r²SCAN run on KScSiO4 (P31c) finished: electronic permittivity by r2SCAN = 2.59
r²SCAN run on Ag1 Al3 As2 Te2 (P-4m2) finished: electronic permittivity by r2SCAN = 8.01